Task: estimate the CCSD(T)//ωB97X-D3(BJ) result for the gas-phase dissociative electron attachment e⁻ + Te(SiMe3)2 → Te(SiMe3) + SiMe3⁻ (remark: not checked against measurements).
Answer: thermochemical reaction threshold ΔE(0 K) 2.04 eV

Task: estimate the PBEsol ΔSCF on r2SCAN+rVV10 geometries result for an O atom (bonded to C, and to Ru of the surface; one of 2 alike) of intact adsorbed CO2 on adsorbate-free Ru(0001) (at a coverage of 0.99/nm²) (remark: not checked against measurements).
Answer: chemical shift of the oxygen 1s binding energy relative to oxygen bonded to carbon in CO2 vapour, corrected by adding the work function of the adsorbate-free surface -5.81 eV

Task: estimate the ωB97M-V//ωB97X-D3(BJ) result for gaseous ZrH2 (name: zirconium dihydride) (remark: the singlet is spin-contaminated, so the true gap is probably about twice this).
Answer: E_el(S = 0) − E_el(S = 1) 0.09 eV

Q: What does PBE0-D3(BJ) give for the gas-phase reaction HfBr(OMe)3 → Hf(OMe)3 + Br?
A: The Hf-Br internuclear distance to the outgoing ligand in the undissociated reactant is 2.526 Å, the total Wiberg-Mayer bond index to the leaving ligand is 0.90, the relaxed force constant (1/compliance constant) of the scissile bond is 178 N/m, the net Bader charge on the leaving group in the reactant is -0.68 e and the electronic dissociation energy to unrelaxed fragments is 484 kJ/mol.

Q: What does r2SCAN+rVV10 give for a vacuum-separated HfO2 (111) slab containing 5 cation planes and constructed from the non-centrosymmetric orthorhombic structure (space group Pca2_1) (polar axis [001], adsorbed species: OH⁻ (positive face) and H⁺ (negative face), 2 each per 45 Å²) (remark: not checked against measurements)?
A: The interlayer spacing between cation layers 1 and 2 (numbered from the positively polarized surface) is 2.915 Å, the interlayer spacing between cation layers 2 and 3 (numbered from the positively polarized surface) is 2.861 Å, the interlayer spacing between cation layers 3 and 4 (numbered from the positively polarized surface) is 2.865 Å and the interlayer spacing between cation layers 4 and 5 (numbered from the positively polarized surface) is 2.918 Å.

Task: estimate the DD-r2SCAN result for an Au_Ga center in monoclinic IGZO (P2/m) (ordered cation sublattice, most stable configuration taken separately for each charge state) (remark: not checked against measurements).
Answer: relaxation volume of the defect with charge -1, electron chemical potential at the VBM 10.2 Å3 and relaxation volume in charge state -1 with the Fermi level at the conduction band minimum 6.5 Å3

Task: estimate the scalar-relativistic r2SCAN result for a pair of neutral Ba and Ta atoms in vacuum (sign convention: + for a positive Ta end, state: lowest found).
Answer: net electric dipole at a pair distance of 1.5 Å -1.23 D, net electric dipole at a pair distance of 1.6 Å -1.09 D, net electric dipole at a pair distance of 1.8 Å -1.71 D, net electric dipole at a pair distance of 2 Å -5.80 D, net electric dipole at a pair distance of 2.2 Å -5.82 D and net electric dipole at a pair distance of 2.4 Å -6.39 D

Task: estimate the RPBE//rev-vdW-DF2 result for the reaction CH3* → CH2* + H* on Al-terminated θ-CuAl2(001) precovered with 4.1 CH3 per nm² (cell cross-section 1.46 nm^2) (remark: not checked against measurements; the surface itself rearranges).
Answer: energy change of the surface reaction, each species adsorbed on its own -0.13 eV

Task: estimate the ωB97M-V/SMD//B3LYP-D4 with 12 explicit outer waters result for Zn(C6H5O7)(H2O)3⁻ (aq) (octahedral, singlet, ligand bound by 1 alcohol OH and 2 carboxyl O, protonated at coordinated alcohol O; ligand, in any protonation state: citrate).
Answer: Σq_IAO(outer H2O) -0.14 e

Task: estimate the DD-RSH-CAM result for a Ru_i center in cubic boron arsenide (F-43m).
Answer: d_min(Ru–B), q = +1 1.97 Å, d_min(Ru–B), q = 0 2.14 Å and d_min(Ru–B), q = -1 2.13 Å

Q: What does harmonic transition-state theory on rev-vdW-DF2 give for the PtCl2(CO)2(a) + SiH3(a) → PtCl(CO)2(a) + SiH3Cl(a) step at the silicon-terminated (011) plane of PtSi (indexed with b < a < c) (remark: this method missed its lab check on barriers; a pose with a barely broken bond is lower; the barrier may be far too high, as the path may not begin at the reactant's lowest pose; further bonds break past the saddle)?
A: The log₁₀(k_1/s⁻¹), forward step, per site with θ = 1 for each adsorbed reactant, T = 200 °C is 7.4, the log₁₀(k_1/s⁻¹), forward step, per site with θ = 1 for each adsorbed reactant, T = 300 °C is 8.1 and the log₁₀(k_1/s⁻¹), forward step, per site with θ = 1 for each adsorbed reactant, T = 400 °C is 8.7.

Q: What does HSE06 give for a Cr_In center in bixbyite indium(III) oxide (charge +1, spin 1, on the In site with 6 O at a mean 2.19 Å, about C2 symmetry, nucleus: In with 6 O at 2.13 to 2.26 Å, 3.33 Å from the atom with the most spin, mean of 2 alike) (remark: the sign means little, as η is near 1)?
A: The C_Q(¹¹⁵In) is 97.0 MHz and the EFG asymmetry (V_xx − V_yy)/V_zz is 0.97.

Q: What does PBEsol + Boltzmann transport give for Pt2Mo-type VNi2 (Immm) (remark: the same calculation in r2SCAN missed its lab check)?
A: The a-axis phonon-limited resistivity at 295 K is 9.01 μΩ·cm, the b-axis phonon-limited resistivity at 295 K is 12.2 μΩ·cm, the phonon-limited electrical resistivity along c at 295 K is 38.1 μΩ·cm and the ρ_ph,avg at 295 K (average over directions) is 13.7 μΩ·cm.

Task: estimate the ωB97M-V//r2SCAN+rVV10 result for the reaction InI2* + F* → In vacancy + InFI2(g) at a top In atom (originally bonded to 6 F) on (01-12)-oriented InF3 surface (1.17 nm^2 surface supercell) (remark: not checked against measurements; a state may be metastable).
Answer: desorption energy (E_des) of the etch product 3.48 eV

Q: What does PBE0-D3(BJ)//ωB97X-D3(BJ) give for the gas-phase ion-pair formation e⁻ + TiCpF2 → TiCpF⁺ + F⁻ + e⁻ (remark: not checked against measurements)?
A: The thermochemical reaction threshold ΔE(0 K) is 9.20 eV.

Q: What does TASK on r2SCAN+rVV10 geometries give for a ferroelectric o-phase (Pca21) Hf0.5Zr0.5O2 (111) layer between two grounded Ru (0001) contacts (6 cation planes thick, ordered alloy, hcp Ru strained to fit the film, abrupt single-domain model, polarization counted from cubic fluorite, with 1/2 O removed for each outermost cation at its top interface, polarized away from the top interface) (remark: not checked against measurements)?
A: The electric field in the film perpendicular to the interfaces (positive in the polarisation direction) is 2.9 MV/cm.

Q: What does optB88-vdW//rev-vdW-DF2 give for cyclo[C(CH2CH3)CH2CH2CHCH] adsorbed on Ni-terminated δ-Ni2Si(100) (axes b < a < c) (remark: the same calculation in rev-vdW-DF2 missed its lab check)?
A: The formation energy referenced to gas-phase CH4 and H2 is 4.89 eV.

Task: estimate the RPBE//rev-vdW-DF2 result for *MoO(NH)(OH) → *MoO(NH) + *OH on β-Mo2N(001) (Mo/N-terminated) (remark: this method puts whole depositions too far uphill).
Answer: energy change of the surface reaction, each species adsorbed on its own -0.01 eV

Task: estimate the B2GP-PLYP-D3(BJ)//ωB97X-D3(BJ) result for the gas-phase dissociative electron attachment e⁻ + GeH3(tBu) → GeH2(tBu) + H⁻ (remark: not checked against measurements).
Answer: thermochemical reaction threshold ΔE(0 K) 3.01 eV

Q: What does ωB97M-V/SMD//B3LYP-D4 give for the aqueous cleavage of the Ga-O bond of Ga(OH)2(H2O)-OGa(OH)2(H2O) (a cluster model of Ga2O3) by Cl⁻ (3 further explicit waters, etchant at 1 mol/L, a path on which the metal first binds the new group) (remark: this method missed its lab check; includes the metal's uptake of water; the metal may hold too few waters; forms with a further bridge, which can be much lower, were left out)?
A: The electronic energy ΔE of the prereaction complex referenced to the free reactants is -77.5 kJ/mol, the E_el(TS1) − E_el(separated reactants) for Ga–Cl bond formation with H transfer is -69.5 kJ/mol, the electronic energy of the pre-cleavage intermediate bearing a new non-water ligand on the metal, referenced to the free reactants is -93.2 kJ/mol, the electronic energy of TS2 (Ga-O bond cleavage) relative to the separated reactants is -68.2 kJ/mol and the relative electronic energy of the product complex (separated reactants set to zero) is -78.0 kJ/mol.

Q: What does transition-state theory on optB88-vdW//r2SCAN+rVV10 give for the reaction Ru(EtCp)2 → C14H17Ru* + H* (by C-H scission; Ru(EtCp)2 = bis(ethylcyclopentadienyl)ruthenium) at a full inhibitor layer of CF3COOH (bound by CF3COOH → C2O2F3* + ½ H2; 6.1 per nm²), less one molecule per cell, on clean copper (111) surface (supercell area 1.48 nm², p_gas = 10 Pa) (remark: not checked against measurements; assumes that the H is carried off; the adsorbed precursor is ionized, so this holds only at about one per cell; with estimated vibrations)?
A: The log10 of net reaction events per site per second at 150 °C, disregarding competing reactions is -3.8, the log10 of net reaction events per site per second at 250 °C, disregarding competing reactions is -2.2 and the log10 of net reaction events per site per second at 350 °C, disregarding competing reactions is -1.9.

Task: estimate the PBE0-D3(BJ)//ωB97X-D3(BJ) result for the gas-phase dissociative ionization e⁻ + ZrCp → Zr⁺ + Cp + 2 e⁻ (remark: not checked against measurements; a ground state's spin is unsure; an atom's spin-orbit lowering may be too small).
Answer: thermochemical reaction threshold ΔE(0 K) 10.77 eV

Q: What does r2SCAN give for an O atom (bonded to 3 In; 3.92 Å from the defect) at interstitial H (charge -1; as H on metal; nearest metals In at 1.7 Å, In at 2.2 Å, Zn at 2.3 Å, Zn at 3.4 Å and In at 3.5 Å) in amorphous In-Ga-Zn oxide (In:Ga:Zn = 10:1:1) (remark: not checked against measurements; a learned potential made the glass; usually not the lowest form at this charge; includes a lasting rearrangement of the glass; without the cell's charged background, about 0.2 eV higher per unit of positive charge; with the core hole its sign may differ)?
A: The ΔE_B(O 1s, initial state) with respect to the pristine-film O average is -0.50 eV and the initial-state oxygen 1s core-electron binding energy minus that of the same atom without the defect is -0.02 eV.

Q: What does ωB97M-V/SMD//B3LYP-D4 give for the fifth intermediate in the aqueous cleavage of the Si-N bond of Si(SiH3)(NH2)2-NHSiH3 (a cluster model of silicon-rich nitride) by HF (3 further explicit waters, etchant at 1 mol/L, associative path; at this point: adduct)?
A: The Si-N WBO (bond to leaving group) is 0.39, the intrinsic atomic orbital (IAO) charge on the Si center is 1.47 e and the IAO charge on the leaving N is -0.92 e.

Q: What does r2SCAN+rVV10 give for the reaction Hf(MeCp)2Me(OMe) → C14H19HfO* + H* (by C-H scission; Hf(MeCp)2Me(OMe) = methoxo(methyl)bis(methylcyclopentadienyl)hafnium) at a full inhibitor layer of 3-hexyne (bound by hexyne → C6H9* + ½ H2; 3.4 per nm²) on clean tungsten (110) surface (simulation cell cross-section 1.48 nm²)?
A: The transition-state C–H distance (reacting atoms) is 2.03 Å, the transition-state H–W distance (reacting atoms) is 1.92 Å and the transition-state C–W distance (reacting atoms) is 3.35 Å.

Task: estimate the PBEsol on HSE06 geometries result for the N_C–V_Si pair in 3C-silicon carbide (3C polytype, charge 0, spin 3/2, about C3v symmetry, nucleus: Si with 4 C at 1.84 to 1.90 Å, 1.84 Å from the atom with the most spin, mean of 3 alike) (remark: a state with opposed spins is lower; not HSE06's ground state).
Answer: N↑ − N↓ in the atom's Voronoi cell 0.015 electrons

Q: What does HSE06 give for tetragonal NbBe12 (I4/mmm) (DFT-r2SCAN optimised crystal structure)?
A: The ballistic conductance per unit area across the (001) plane is 0.583 ×10¹⁵ S/m², the ballistic conductance per unit area across the (100) plane is 0.380 ×10¹⁵ S/m², the ballistic conductance per unit area across the (110) plane is 0.400 ×10¹⁵ S/m², the ballistic conductance per unit area across the (101) plane is 0.540 ×10¹⁵ S/m² and the ballistic conductance per unit area across the (111) plane is 0.512 ×10¹⁵ S/m².

Q: What does RPBE//r2SCAN+rVV10 give for the reaction HBr(g) → Br(surface) + 1/2 H2(g) on Br-covered Ge(100) at 1.6 Br atoms/nm², starting from the clean p(2×2) buckled-dimer surface (1.28 nm^2 surface supercell) (remark: r2SCAN+rVV10 missed its lab check on metals)?
A: The coverage-averaged reaction energy, 0 → this coverage is -1.08 eV.

Q: What does PBEsol ΔSCF on r2SCAN+rVV10 geometries give for a C atom (bonded to 3 H and Al; one of 2 alike) of intact adsorbed AlHMe2 on β-Si3N4(0001) termination carrying 6.0 NH2 + 6.0 NH per nm² (at a coverage of 0.67/nm²) (remark: its lab check passed, but had no case like this)?
A: The C 1s binding energy (referenced to the vacuum level of the adsorbate-free surface, calibrated to one measured line) is 287.22 eV.

Task: estimate the binary-encounter-Bethe (BEB) theory on Hartree-Fock orbitals with an ωB97M-V threshold result for gaseous Ga(iPr)2 (name: diisopropylgallium) (remark: not checked against measurements).
Answer: electron-impact total ionization cross section (TICS) at 50 eV 18.9 Å², electron-impact total ionization cross section (TICS) at 70 eV 19.9 Å², electron-impact total ionization cross section (TICS) at 100 eV 19.2 Å², electron-impact total ionization cross section (TICS) at 200 eV 15.2 Å², electron-impact total ionization cross section (TICS) at 500 eV 9.03 Å² and electron-impact total ionization cross section (TICS) at 1000 eV 5.54 Å²

Q: What does HSE06 on r2SCAN+rVV10 geometries give for the antipolar Pbca phase of Hf0.5Zr0.5O2 with 6.25% Ce substitution on the cation sublattice (Hf15Zr15Ce2O64 SQS supercell, one configuration, matched to the polar phase's (111) plane at -2% biaxial strain, own lowest-energy orientation) (remark: not checked against measurements)?
A: The film energy relative to the polar orthorhombic phase (Pca2_1) film is -8.5 meV per formula unit.

Q: What does HSE06-D3//r2SCAN+rVV10 give for MeSO3H adsorbed on dried amorphous SiO2, with strained, exposed Si and 1.4 free OH per nm² (coverage 0.69 per nm², intact) (remark: the same calculation in r2SCAN+rVV10 missed its lab check; one small patch, and a learned potential made the glass; the surface is metastable, as it has a lower form; at best metastable, as a reacted form is lower in r2SCAN+rVV10)?
A: The binding energy to the surface (negative if bound) is -1.29 eV.